Simulation summary

compound & system & functional & remark & result \\
\hline
gaseous IrO2(OH) & name: hydroxodioxoiridium & ωB97M-V without VV10//ωB97X-D3(BJ) & - & dipole moment 1.57 D \\
an isolated pair of neutral Cd and Te atoms & lowest electronic state found, positive if the Te end is positive & scalar-relativistic r2SCAN & - & dipole moment (0.8 Å apart) 0.76 D; dipole moment (0.9 Å apart) 0.03 D; dipole moment (1 Å apart) 1.07 D; dipole moment (1.1 Å apart) 0.53 D; dipole moment (1.2 Å apart) -0.20 D; dipole moment (1.3 Å apart) -0.86 D \\
an isolated pair of neutral Al and Sc atoms & lowest electronic state found, positive if the Sc end is positive & scalar-relativistic r2SCAN & - & dipole moment (1.6 Å apart) 5.81 D; dipole moment (1.8 Å apart) 1.38 D; dipole moment (2 Å apart) 2.07 D; dipole moment (2.2 Å apart) 3.06 D; dipole moment (2.4 Å apart) 1.51 D \\
gaseous Zr(NMe2)4(thf) & thf: tetrahydrofuran & PBE0-D3(BJ) & - & dipole moment 3.73 D; HOMO energy -5.13 eV; calculated HOMO-LUMO gap 4.77 eV; zero-point energy 1164.8 kJ/mol; standard entropy at 298 K 735 J/(mol K); harmonic wavenumber of the strongest infrared band 2948 cm-1 \\
gaseous CuCp(CO) & - & PBE0-D3(BJ) & - & dipole moment 0.29 D; HOMO energy -6.39 eV; calculated HOMO-LUMO gap 5.21 eV; zero-point energy 240.9 kJ/mol; standard entropy at 298 K 347 J/(mol K); harmonic wavenumber of the strongest infrared band 2178 cm-1 \\
gaseous YFCl2 & name: dichlorofluoroyttrium & ωB97M-V without VV10//ωB97X-D3(BJ) & - & dipole moment 0.56 D \\
gaseous InH3(C2H4) & name: (ethylene)trihydridoindium & ωB97M-V without VV10//ωB97X-D3(BJ) & - & dipole moment 2.30 D \\
gaseous SbMe2(OiPr) & - & PBE0-D3(BJ) & - & dipole moment 0.92 D; HOMO energy -6.60 eV; calculated HOMO-LUMO gap 6.08 eV; zero-point energy 446.3 kJ/mol; standard entropy at 298 K 445 J/(mol K); harmonic wavenumber of the strongest infrared band 1163 cm-1 \\
gaseous AsMe2(OEt) & - & PBE0-D3(BJ) & - & dipole moment 0.67 D; HOMO energy -6.73 eV; calculated HOMO-LUMO gap 6.59 eV; zero-point energy 378.5 kJ/mol; standard entropy at 298 K 401 J/(mol K); harmonic wavenumber of the strongest infrared band 1135 cm-1 \\
gaseous AlH2Cl & - & ωB97X-D3(BJ) & - & dipole moment 1.30 D \\
gaseous GeH(CF3) & name: hydrido(trifluoromethyl)germanium & ωB97M-V without VV10//ωB97X-D3(BJ) & - & dipole moment 2.49 D \\
gaseous PdBr2 & - & PBE0-D3(BJ) & a ground state's spin is unsure & dipole moment 2.95 D; HOMO energy -7.64 eV; calculated HOMO-LUMO gap 2.92 eV; zero-point energy 3.9 kJ/mol; standard entropy at 298 K 321 J/(mol K); harmonic wavenumber of the strongest infrared band 286 cm-1 \\
gaseous Ga(iPr-amd)2Cl & from the crystal with space group C2/c, 2 formula units per primitive cell & rev-vdW-DF2 & - & dipole moment 4.72 D; mean Ga-Cl bond length 2.227 Å; mean Ga-N bond length 2.052 Å \\
gaseous Ti(C6H7N2)2(NMe2)2 (C6H7N2 has SMILES CN=c1cccc[n-]1) & from the crystal with space group Fdd2, 2 formula units per primitive cell & rev-vdW-DF2 & - & dipole moment 0.61 D; mean Ti-N bond length 2.083 Å \\
neutral B atom interacting with a neutral Pb atom in vacuum & lowest electronic state found, positive when Pb carries the partial positive charge & scalar-relativistic r2SCAN & - & dipole moment (0.2 Å apart) 2.60 D; dipole moment (0.25 Å apart) 3.21 D; dipole moment (0.3 Å apart) 1.98 D; dipole moment (0.35 Å apart) 0.45 D; dipole moment (0.4 Å apart) -0.67 D; dipole moment (0.45 Å apart) -1.32 D \\
gaseous In(SiH3)(CH3)2 & - & ωB97X-D3(BJ) & - & dipole moment 1.06 D \\
gaseous InMe2(CH2SiMe3) & - & PBE0-D3(BJ) & - & dipole moment 0.31 D; HOMO energy -6.78 eV; calculated HOMO-LUMO gap 5.93 eV; zero-point energy 544.0 kJ/mol; standard entropy at 298 K 539 J/(mol K); harmonic wavenumber of the strongest infrared band 869 cm-1 \\
gaseous ZnH(SiH3) & - & PBE0-D3(BJ) & - & dipole moment 0.27 D; HOMO energy -7.34 eV; calculated HOMO-LUMO gap 6.22 eV; zero-point energy 79.2 kJ/mol; standard entropy at 298 K 276 J/(mol K); harmonic wavenumber of the strongest infrared band 1901 cm-1 \\
gaseous GaH2(SiH3) & - & PBE0-D3(BJ) & - & dipole moment 0.13 D; HOMO energy -7.63 eV; calculated HOMO-LUMO gap 5.50 eV; zero-point energy 96.9 kJ/mol; standard entropy at 298 K 309 J/(mol K); harmonic wavenumber of the strongest infrared band 1963 cm-1 \\
an isolated pair of neutral S and Ni atoms & lowest electronic state found, positive if the Ni end is positive & scalar-relativistic r2SCAN & - & dipole moment (1.8 Å apart) 3.40 D \\
neutral F atom interacting with a neutral Hg atom in vacuum & lowest electronic state found, positive when Hg carries the partial positive charge & scalar-relativistic r2SCAN & - & dipole moment (0.6 Å apart) 2.38 D; dipole moment (0.7 Å apart) -1.72 D; dipole moment (0.8 Å apart) -1.92 D; dipole moment (0.9 Å apart) -1.66 D; dipole moment (1 Å apart) -1.30 D; dipole moment (1.1 Å apart) -5.61 D \\
gaseous ZrCpI3 & - & PBE0-D3(BJ) & - & dipole moment 4.08 D; HOMO energy -7.26 eV; calculated HOMO-LUMO gap 4.70 eV; zero-point energy 228.5 kJ/mol; standard entropy at 298 K 485 J/(mol K); harmonic wavenumber of the strongest infrared band 839 cm-1 \\
neutral Nb atom interacting with a neutral Sn atom in vacuum & lowest electronic state found, positive when Sn carries the partial positive charge & scalar-relativistic r2SCAN & - & dipole moment (2.4 Å apart) -2.67 D \\
gaseous Al(O2CH)2 & name: bis(formato)aluminium & ωB97M-V without VV10//ωB97X-D3(BJ) & - & dipole moment 1.35 D \\
neutral Br atom interacting with a neutral Hg atom in vacuum & lowest electronic state found, positive when Hg carries the partial positive charge & scalar-relativistic r2SCAN & - & dipole moment (0.8 Å apart) -2.01 D; dipole moment (0.9 Å apart) -1.58 D; dipole moment (1 Å apart) -1.44 D; dipole moment (1.1 Å apart) -1.25 D; dipole moment (1.2 Å apart) -1.06 D; dipole moment (1.3 Å apart) -0.89 D \\
gaseous MoO(OSi(NH2)3)(NH2)Br2 & - & ωB97X-V & - & dipole moment 7.49 D \\
gaseous SiH2(py) & py: pyridine & PBE0-D3(BJ) & - & dipole moment 6.09 D; HOMO energy -5.04 eV; calculated HOMO-LUMO gap 3.00 eV; zero-point energy 279.1 kJ/mol; standard entropy at 298 K 342 J/(mol K); harmonic wavenumber of the strongest infrared band 2024 cm-1 \\
gaseous TiH4 & - & PBE0-D3(BJ) & - & dipole moment 0.01 D; HOMO energy -8.81 eV; calculated HOMO-LUMO gap 5.99 eV; zero-point energy 58.5 kJ/mol; standard entropy at 298 K 223 J/(mol K); harmonic wavenumber of the strongest infrared band 1746 cm-1 \\
gaseous Al(SiF3)F2 & - & ωB97X-D3(BJ) & - & dipole moment 0.33 D \\
gaseous AlMe(NMe2) & name: (dimethylamido)(methyl)aluminium & ωB97M-V without VV10//ωB97X-D3(BJ) & - & dipole moment 0.42 D \\
gaseous Pd(OH)2 & name: dihydroxopalladium & ωB97M-V without VV10//ωB97X-D3(BJ) & - & dipole moment 0.00 D \\
gaseous Sr(OAc)2 & - & PBE0-D3(BJ) & - & dipole moment 0.06 D; HOMO energy -7.78 eV; calculated HOMO-LUMO gap 6.91 eV; zero-point energy 265.7 kJ/mol; standard entropy at 298 K 460 J/(mol K); harmonic wavenumber of the strongest infrared band 1587 cm-1 \\